1. ZnTe (zinc telluride) [F-43m, no. 216], chlorine–vacancy complex (ClTe–VZn), defect charge -1, point group C3v: r2SCAN ⟨d(Cl–Zn)⟩ (defect Cl, 3 neighbors, 64-site cell, 1 k-point) 2.564 Å, total spin moment m_spin 0 μB